{"formula": "C3 N5 Nb5 V3", "sg": "P3m1, #156", "case": "hafnium-on-niobium substitution (Hf_Nb) (site 1 of 5), 20% Hf-doped", "xc": "MS-PBEl", "N(E) within ~0.4 eV of EF [states/eV per atom]": 0.558}